Simulation summary

crystal & symmetry & case & functional & remark & result \\
\hline
gas-phase transition state leading from H2O + Si(OCH3)(OSiH3)3 to CH3OH + Si(OH)(OSiH3)3 & - & singlet path; second reactant: a molecular model of a methoxy group; surface modeled: silica & ωB97X-D3(BJ) & - & absolute value of the imaginary frequency 908 cm^-1; Hirshfeld charge of the first reactant fragment 0.07 e \\
indium gallium oxide (amorphous, 3 In per 1 Ga) & - & nearest metal to an H on metal at an O vacancy holding one H (charge -1; with two electrons trapped on metals) & HSE06 ΔSCF on r²SCAN geometries & not checked against measurements; a learned potential made the glass; most sites may ionize in a larger cell; some sites include a lasting rearrangement of the glass; most sites are probably less stable than at charge +1 & Ga 2p XPS BE shift variability between sites where the probed atom is Ga (1 SD, n = 5) 0.15 eV \\
reaction Mo(C2H4)Cp2Cl* → MoCp2Cl* + C2H4* on Mo(110) & - & - & rev-vdW-DF2 & this method missed its lab check & activation barrier relative to the adsorbed reactant 0.51 eV \\
gallium zinc oxide (amorphous, 1 Ga per 5 Zn) & - & Zn atom (bonded to 4 O at 1.95 to 2.04 Å), defect-free, quenched sample 1 & r2SCAN & such values missed their lab check; a learned potential made the glass & ⁶⁷Zn quadrupolar coupling constant C_Q 14.8 MHz; electric-field-gradient (EFG) asymmetry η 0.41 \\
α-quartz SiO2 & P3221 & Mg on Si's site, charge -2, atom: O with 1 Si at 1.55 Å and 1 Mg at 1.90 Å, 1.9 Å from the defect & PBEsol ΔSCF on r²SCAN geometries & such values missed their lab check & O 1s core-level binding energy shift from the defect-free crystal -4.21 eV \\
amorphous-phase Ta2O5 & - & reaction Ta-O + HF → Ta-F + H-O of one molecule with one Ta-O bond, at one 2.06 Å bond picked for a low transition state, with the attacked Ta bonded to 5 O, and the leaving O to 2 Ta at an angle of 139° to the bond & rev-vdW-DF2 on r²SCAN+rVV10 geometries & barely checked against measurements; a learned potential made the glass; probably about 0.2 eV too low, to judge by coupled cluster on molecules; the search is unsure in glasses with a metal; the attacked bond doesn't fully break & transition-state energy relative to the gas-phase molecule and pristine glass -0.24 eV \\
amorphous Si3N4 with 4.3 NH2 and 4.3 NH per nm² & - & reaction Ru(dmbd)(CO)3 → Ru(dmbd)(CO)2* + CO (Ru(dmbd)(CO)3 = tricarbonyl(2,3-dimethylbutadiene)ruthenium), 1.16 nm² cell & rev-vdW-DF2//r²SCAN+rVV10 & r2SCAN+rVV10 missed its lab check on barriers; its edge-sharing tetrahedra may be unusually reactive; one patch of a glass that a learned potential made; the slab has a lower form & activation energy E_a referenced to the adsorbed state 1.71 eV; E_TS − E(separated reactants) 1.04 eV \\
a free-standing (100) film of 6 cation layers cut from polar orthorhombic (Pca21) HfO2 & - & polar axis c, in-plane lattice relaxed, with areas as cut, bare & r²SCAN+rVV10 & not checked against measurements; the film left that phase as it relaxed, and what it became depends on the search & average bond length d_avg in cation layer 1 from the surface (mean of both sides of the slab) 2.063 Å; average bond length d_avg in cation layer 2 from the surface (mean of both sides of the slab) 2.112 Å; average bond length d_avg in cation layer 3 from the surface (mean of both sides of the slab) 2.125 Å \\
rutile (TiO2) & - & iron on the titanium site, charge +1, spin 3/2, about C2v symmetry, nucleus: O with 2 Ti at 1.91 Å and 1 Fe at 2.04 Å, 2.04 Å from the atom with the most spin & HSE06 & this charge is never the stable one; the ground state is unsure & isotropic hyperfine interaction with the oxygen-17 nucleus -1.90 MHz; oxygen-17 anisotropic hyperfine constant b, defined by A∥ = a + 2b 0.75 MHz; electric quadrupole interaction constant eQV_zz/h of O-17 -4.25 MHz; EFG asymmetry (V_xx − V_yy)/V_zz 0.38; N↑ − N↓ in the atom's Voronoi cell -0.016 electrons; p-projected spin magnetization within the atom's PAW sphere -0.016 electrons \\
gas-phase reaction Zr(OMe)3(OEt) → Zr(OMe)2(OEt) + OMe & - & - & ωB97M(2)//PBE0-D3(BJ) & not checked against measurements & BDE_298 467.4 kJ/mol \\
cleavage of the Si-N bond in Si(OH)3-NHSi(OH)3 (a Si3N4 model cluster) by aqueous F⁻ & - & 3 further explicit waters, etchant at 1 mol/L, associative path & ωB97M-V/SMD//B3LYP-D4 & this method missed its lab check; ωB97M-V's Si-N barriers are far below those from measured etch rates & gas-phase electronic energy term in the Gibbs free energy barrier ΔG‡ at 25 °C -149.6 kJ/mol; continuum solvation contribution to ΔG‡ at 25 °C 118.1 kJ/mol; ZPE contribution to ΔG‡ at 25 °C 13.5 kJ/mol; ΔH‡_thermal (25 °C, excl. ZPE) -11.1 kJ/mol; -TΔS term in the Gibbs free energy barrier at 25 °C 81.2 kJ/mol \\
YHg3 & P6_3/mmc & r2SCAN structure & r²SCAN + SOC & - & resistivity–mean free path product for transport along a, constant-λ approximation 13.8 ×10⁻¹⁶ Ω m²; (ρ₀λ)_c, constant mean free path 15.3 ×10⁻¹⁶ Ω m²; ratio λ/⟨σ⟩ of mean free path to direction-averaged conductivity (constant λ) 14.3 ×10⁻¹⁶ Ω m² \\